DFT results

According to DFT (r2SCAN), Ba₂LaNbO₆ in R3̄, rhombohedral (under biaxial strain of +1.6% in the (0001) plane, other dimensions fixed) has a lowest ω_opt(Γ) (< 0 if imaginary) of 52.71 1/cm, an average high-frequency dielectric constant of 4.470, a zero-frequency electronic refractive index (directional average) of 2.114 and a ne − no of -0.022. At the MS1 level, BeCd₃S₄ in I4̄2m, tetragonal shows an E_form of -0.7 eV/atom. According to SOGGA, divanadium hydride (V₂H) in C222, orthorhombic (cell parameters taken from Ta₂H) has an electronic density of states near the Fermi level (within about 0.2 eV) of 0.904 states/eV per atom, an average Fermi velocity of 2.461 10⁵ m/s, a ħω_p (directional average) of 3.810 eV and a direction-averaged ρλ of 10.13 10⁻¹⁶ Ω m². According to DFT (r2SCAN), zinc-blende mercury selenide in F4̄3m, cubic has a lattice constant a of 6.193 Å, a density of 7.818 g/cc, a ⟨dNN⟩ of 2.682 Å, a shortest Hg–X distance (X in the first shell) of 2.682 Å and a distance from mercury to the furthest atom in its first coordination sphere of 2.682 Å. In the lab, it shows a = 6.085 Å (tiemannite, synthetic, X-ray diffraction) and a density of 8.21 g/cm³ (cubic, 298 K). At the vdW-DF3-opt2 level, PbCdSTe in P3m1, trigonal shows a hole eff. mass (directional harmonic avg.) of 0.402 m0. According to hybrid DFT (HSE06), NiFe₅ in P2/m, monoclinic has an average volume per atom of 12 Å³/atom. At the PBEsol+DMFT level, 1T-vanadium disulfide in P3̄m1, trigonal (+2.4% [112̄0] uniaxial strain, lateral dimensions fixed) shows a largest long-lived d-shell local moment in the paramagnetic state of 0.504 μB, a maximum equal-time d-shell moment of 1.845 μB and a ratio of the quasiparticle effective mass to the band mass of 1.478. At the PET-OMAD-S (machine-learned potential) level, Ta₃NbAsP₃ in Cm, monoclinic shows an average volume per atom of 16 Å³/atom. At the LC-ωPBE+SOC level, chalcopyrite magnesium germanium phosphide ([100]–[001] shear strain: +1.5%) shows a theoretical direct gap Eg,dir of 6.298 eV, an elastic strain energy of 0.872 meV/atom and a tangential stress of 0.880 GPa. Experimentally, unstrained MgGeP2 (sphalerite, F-43m) has a band gap of 2.0 eV. At the PET-MAD-S 1.6 (machine-learned potential) level, germanium telluride (GeTe) in Pnma, orthorhombic (remark: doubtful: it includes the strain energy of another functional's geometry) shows a relative energy vs. the R3m polymorph of 13.85 meV/atom. According to PET-OMAD-S (machine-learned potential), InAl₃As₂Sb₂ in Pm, monoclinic has a shear sound speed (polycrystalline) of 2.450 km s⁻¹ and an elastic Debye temperature θD of 270.9 K. At the DFT (r2SCAN) level, Al₄N₃Sb in Pmm2, orthorhombic (remark: without LO-TO splitting) shows a highest optical phonon frequency at Γ of 684 1/cm. At the DFT (PBEsol) level, InSnSb in F-43m shows a lowest ω_opt(Γ) (< 0 if imaginary) of 62.68 1/cm. According to DFT (PBEsol), Mg2Cd4SeS3Te2 in P1 (remark: doubtful) has a hole eff. mass (directional harmonic avg.) of 0.308 m0. According to DFT (PBEsol), MoPd2 in I4/mmm has an electronic density of states near the Fermi level (within about 0.2 eV) of 0.872 states/eV per atom, an average Fermi velocity of 1.977 10⁵ m/s, a ħω_p (directional average) of 2.709 eV, an unscreened plasma energy in the basal plane of 2.501 eV, a bare c-axis plasma frequency ωp,c of 3.083 eV and a direction-averaged ρλ of 19.39 10⁻¹⁶ Ω m². According to hybrid DFT (HSE06), HfTi₃C₄ in Pm3̄m, cubic (remark: doubtful: it includes the strain energy of another functional's geometry) has an E_form of -1.0 eV/atom.